Computed values

When the (100) face of tetragonal SrNiSi₃ in I4mm, tetragonal (12.4 Å film) is calculated with DFT-PBEsol (remark: doubtful), the density of states within about 0.2 eV of the Fermi energy is 0.345 states/eV per atom.

When an isolated sheet of MgZnBi is calculated with DFT (LDA), the E_vac − E_F is 3.96 eV.

When tetragonal RhNiAl₂ in P4/mmm, tetragonal is calculated with r2SCAN+rVV10, the density of states within about 0.4 eV of the Fermi energy is 0.473 states/eV per atom.

We ran WC on the (110) face of tetragonal V₈Ru in I4/mmm, tetragonal (18.8 Å film) and found that its E_vac − E_F is 4.40 eV.

We ran DFT (LDA) on hexagonal CoPt₂ in P6̄2m, hexagonal and found that its magnetic moment is 0.90 μB per atom.

We ran DFT (r2SCAN) on molybdenum substituting for aluminum in B1 AlN (1 in 27) and found that its substitutional energy is 4.30 eV.

When the (100) face of monoclinic ZrPd₆Au₂ in C2/m, monoclinic (16.8 Å film) is calculated with DFT (r2SCAN), the average nearest-neighbor distance is 2.743 angstrom, the vertical distance between the film's topmost and bottommost nuclei is 15.58 angstrom and the minimum nearest-neighbour distance is 2.637 angstrom.

When a thin film exposing the (101̄0) face of La₆GaSn₂ (about 7 Å thick (on the ordered crystal's own axes), with Ce for the outermost La) is calculated with PBEsol+SOC, the magnetic moment is 0.42 μB per atom.

When the (101) face of tetragonal Hf₅PtZn₄ in P4/mmm, tetragonal (9.7 Å film) is calculated with DFT (LDA), the E_vac − E_F is 4.37 eV.

When the (0001) face of hexagonal VIr₃ in P6₃/mmc, hexagonal (8.6 Å film) is calculated with DFT-PBEsol, the E_vac − E_F is 5.51 eV.

When orthorhombic HfTi₂GeO₈ in Immm, orthorhombic is calculated with hybrid DFT (HSE06), the theoretical largest eigenvalue gap in the neighborhood of the Fermi level is 3.516 eV and the theoretical electronic gap between occupied and empty levels is 3.516 eV.

We ran DFT (r2SCAN) on Ca3Zr3Te3S2O16 in P1 (close pair) and found that its pair binding energy (negative = bound) is 0.250 eV.

When the (010) face of monoclinic Ba₂Bi₂O₂Te₃ in C2/m, monoclinic (4.3 Å film) is calculated with hybrid DFT (HSE06) (remark: doubtful: it includes the strain energy of another functional's geometry), the surface energy σ is 0.31 J/m².

We ran DFT (r2SCAN) on the (110) surface of Nb5WMn4 in P4/mmm (8.7 Å film) and found that its density of states within about 0.2 eV of the Fermi energy is 0.757 states/eV per atom, its electron spin polarization in an energy window around E_F is -9.50 % and its maximum local spin moment is 3.253 μ_B.

When ZnHg2S3 in P1 is calculated with rVV10, the average distance d_avg from Zn to the 2 nearest atoms is 2.320 angstrom.

We ran MACE-MPA-0 (machine-learned potential) on rhombohedral SrEuCa₁₂ in R3̄, rhombohedral and found that its Voigt–Reuss–Hill shear modulus is 7.66 GPa, its Hill-averaged Young's modulus is 19.92 GPa, its elastic constant C11 is 36.03 GPa, its elastic constant C12 is 9.78 GPa, its elastic constant C13 is 4.12 GPa and its elastic constant C33 is 41.38 GPa.

When the (001) surface of CuPSe in Pnma (10.7 Å film) is calculated with r2SCAN-L, the theoretical E_g is 0.00 eV.

When Sc4NiCu3 in P4/mmm is calculated with DFT (r2SCAN), the a-axis lattice constant is 3.198 angstrom and the unit-cell edge length c is 12.98 angstrom.

When WMoSe2Te2 in Cm is calculated with rVV10, the heat of formation is -0.29 eV/atom.

We ran SevenNet-0+D3(BJ) (machine-learned potential) on monoclinic SnPtS₃Se in Cm, monoclinic (remark: without LO-TO splitting) and found that its highest phonon wavenumber at q = 0 (without LO–TO splitting) is 306 1/cm.

When monoclinic LaAgSeTe in P2₁/c, monoclinic is calculated with PET-OMat-S (machine-learned potential), the compression modulus is 47 GPa.

We ran DFT-PBEsol on orthorhombic InAl₆N₇ in Imm2, orthorhombic and found that its Voigt–Reuss–Hill shear modulus is 106.1 GPa, its Hill-averaged Young's modulus is 268.1 GPa, its polycrystalline Poisson's ratio ν (Hill average) is 0.264 and its Vickers hardness H_V from an empirical formula is 16.02 GPa.

When neutral antisite magnesium on the zirconium sublattice in cubic MgZrCu₄ in F4̄3m, cubic (24-atom cell) is calculated with DFT (r2SCAN), the density of states within about 0.4 eV of the Fermi energy is 0.448 states/eV per atom.

When a neutral germanium vacancy (site 2 of 2) in tetragonal YGe₂TaO₈ in I4̄m2, tetragonal (36-atom cell) is calculated with DD-RSH-CAM, the theoretical largest eigenvalue gap in the neighborhood of the Fermi level is 5.199 eV and the theoretical electronic gap between occupied and empty levels is 5.199 eV.